DFT results

Q: What does DFT (LDA) give for rhombohedral Ti2Ni2Zn3(0001) (R-3m) (film thickness 12.4 Å)?
A: The electronic density of states near the Fermi level (within about 0.2 eV) is 0.641 states/eV per atom.

Task: estimate the rMS-RPBEl result for a neutral Au vacancy in tetragonal ZrAuAl2 (P4/mmm) (32-atom supercell, referenced to the pure elements) (remark: doubtful: it includes the strain energy of another functional's geometry).
Answer: energy of formation 2.75 eV

Q: What does DFT-HSE06 give for a neutral Al-on-Pt antisite in Mo6PtAl (P-4m2) (32-atom cell, from the pure elements) (remark: doubtful: it includes the strain energy of another functional's geometry)?
A: The energy of formation is -0.65 eV.

Task: estimate the r²SCAN+D3(BJ)-ATM result for a C substitutional on P in tetragonal Ga3Al3N4P2 (P-4m2) (substitution level 1/8) (remark: doubtful).
Answer: total magnetization of the cell 0.329 μB and highest spin moment of any atom 0.066 μB